DFT results

Q: What does r²SCAN give for orthorhombic manganese cobalt boride (MnCoB3) (Cmcm)?
A: The ρ_calc is 6.31 g/cc, the decomposition energy (negative if stable) is 28 meV per atom, the E_coh is 5.60 eV per atom and the total density of states (TDOS) at E_F is 0.30 per eV per atom.

Task: estimate the r²SCAN result for Ba2GdNbO6 (I4/m).
Answer: formation enthalpy -3.35 eV per atom

Task: estimate the G0W0 from r2SCAN result for Ta2Al4C5 (R-3m).
Answer: G0W0 electron lifetime at 2 eV 7.0 fs, G₀W₀ IMFP for 2 eV electrons 3.3 nm, G₀W₀ IMFP for 5 eV electrons 1.6 nm, G0W0 hole lifetime at 2 eV 9.9 fs and hole IMFP at 2 eV (G0W0) 3.6 nm

Task: estimate the r²SCAN result for tetragonal lanthanum iridium phosphide (LaIrP) (I4_1md).
Answer: formation enthalpy -1.33 eV per atom

Q: What does r2SCAN+U give for CuCr2O4 (I41/amd)?
A: The ρ_calc is 5.40 g/cc and the decomposition energy (negative if stable) is 15 meV per atom.
Experiment gives it a density of 5.4 g/cm³ (tetragonal, 298 K).

Task: estimate the r²SCAN result for cubic strontium platinum silicide (SrPtSi) (P2_13).
Answer: net spin moment 0.00 μB per atom

Q: What does r2SCAN, harmonic give for orthorhombic lead titanium oxide (PbTi2O5) (Pmmn)?
A: The min ω_opt(Γ) (r2SCAN, < 0 if imaginary) is 33 cm⁻¹, the highest optical phonon frequency at the Gamma point calculated with r2SCAN without LO/TO splitting is 870 cm⁻¹, the minimum r2SCAN phonon frequency at cell-doubling zone-boundary points (negative if imaginary) is 8 cm⁻¹, the largest-magnitude imaginary frequency in the r2SCAN phonon spectrum (shown as negative, 0 if none) is 0 cm⁻¹, the max. phonon freq. (r2SCAN) is 950 cm⁻¹ and the first moment of the normalized r2SCAN phonon density of states is 350 cm⁻¹.

Task: estimate the r²SCAN result for the (111) facet of L12 Fe3Ni.
Answer: surface energy per unit area 2.31 J/m²

Q: What does r²SCAN give for C14 MoFe2?
A: The bulk modulus K is 201 GPa.

Task: estimate the r²SCAN result for tetragonal magnesium gallium aluminum telluride (MgGaAlTe4) (I-4).
Answer: cell volume per atom 32.8 Å^3/atom

Task: estimate the Meep, on r2SCAN with the gap of HSE06 result for monoclinic calcium hafnium oxide (Ca2Hf3O8) (C2/m).
Answer: metalens zone efficiency at 365 nm 48.5 %

Q: What does r2SCAN+rVV10 give for orthorhombic dicalcium lead tetraoxide (Pbam)?
A: The net spin moment is 0.00 μB per atom.

Q: What does r²SCAN give for tetragonal intermetallic FeRh3Al4 (P4/mmm)?
A: The bulk modulus K is 190 GPa.

Task: estimate the r²SCAN result for GdMg2Cu (Cmcm).
Answer: bulk modulus K 55 GPa

Q: What does r2SCAN+U give for triclinic AgCu6VMo5O24 (P1)?
A: The ρ_calc is 4.50 g/cc and the decomposition energy (negative if stable) is 12 meV per atom.

Q: What does r2SCAN+rVV10 give for orthorhombic intermetallic Nb8Ru (Fmmm)?
A: The second-largest principal plasma energy ħω_p as a fraction of the largest is 0.99, the solar absorptance α_s (flat surface) is 30 %, the light transmittance τ_v of a layer of thickness 10 nm under daylight illumination is 14 %, the −Re(ε)/Im(ε) at a wavelength of 633 nm is 0.17, the R(633 nm) is 64 % and the polarised reflectance contrast ΔR at 633 nm is 3 points.

Task: estimate the r2SCAN+rVV10 result for AgZnInS3 (Cm).
Answer: formation enthalpy -0.67 eV per atom

Task: estimate the r²SCAN result for orthorhombic palladium selenide (Pd2Se) (Pnma).
Answer: net spin moment 0.00 μB per atom

Task: estimate the HSE06 result for orthorhombic CaHfO3 (Pnma) (temperature: 300).
Answer: highest principal lattice thermal conductivity at 300 K from the Peierls–Boltzmann equation with the HSE06 hybrid functional 5.15 W m⁻¹ K⁻¹, mean phonon thermal conductivity κ_ph at 300 K for isotopically pure material (Boltzmann transport, HSE06) 4.82 W m⁻¹ K⁻¹, HSE06-BTE ratio of four-phonon to total scattering for heat-conducting modes at T = 300 K 10.6 %, phonon mean free path at 50% cumulative lattice thermal conductivity at 300 K (BTE, HSE06) 30.0 nm, κ_L along a at 300 K (HSE06, BTE) 4.30 W m⁻¹ K⁻¹ and κ_lat along the b axis at 300 K from the phonon Boltzmann equation in HSE06 4.90 W m⁻¹ K⁻¹

Q: What does r²SCAN give for monoclinic barium iodate (C2/c)?
A: The formation enthalpy is -1.14 eV per atom.
Experiment gives Ba(IO3)2 (C2/c) a formation enthalpy of -997.5 kJ/mol (298 K).

Task: estimate the r2SCAN+rVV10 result for tetragonal copper manganese indium selenide (CuMnInSe3) (P-4).
Answer: formation enthalpy -0.66 eV per atom

Task: estimate the HSE06 result for tetragonal ordered Mg0.5Hg0.5Te (P-4m2).
Answer: cell volume per atom 34.5 Å^3/atom

Q: What does Boltzmann transport with scattering in proportion to the density of states (r2SCAN's bands fitted to HSE06's, with spin-orbit coupling) give for trigonal bismuth copper telluride (BiCuTe2) (P3m1) (temperature: 600, bands: hse06)?
A: The Seebeck coefficient α (no doping, 600 K, 1/τ ∝ DOS) is -29 uV/K.

Task: estimate the r²SCAN result for the (10-11) facet of heazlewoodite (trinickel disulphide) (NM calculation).
Answer: work function Φ 4.65 eV

Q: What does r²SCAN give for monoclinic cadmium zinc telluride (CdZn2Te3) (Cc)?
A: The formation enthalpy is -0.56 eV per atom.

Task: estimate the HSE06 result for tetragonal Zn2GeS4 (I-4).
Answer: calculated VBM–CBM gap 3.10 eV

Task: estimate the r²SCAN result for orthorhombic tantalum nickel sulfide (Ta2Ni3S8) (Pbam).
Answer: bulk modulus K 37 GPa

Task: estimate the r2SCAN+rVV10 result for the (012) facet of orthorhombic AgGaTeSe (I2_12_12_1).
Answer: surface energy per unit area 0.46 J/m²

Q: What does r2SCAN+U give for IrVO5 (Pnma)?
A: The cell volume per atom is 15.3 Å^3/atom.

Q: What does r²SCAN give for MnCoAl2 (P4/mmm)?
A: The bulk modulus K is 119 GPa.

Q: What does r²SCAN give for EuGdAlO4 (I4mm)?
A: The net spin moment is 0.00 μB per atom.

Task: estimate the HSE06 result for triclinic Cu2InAlSe3S (P1).
Answer: calculated smallest direct gap 1.59 eV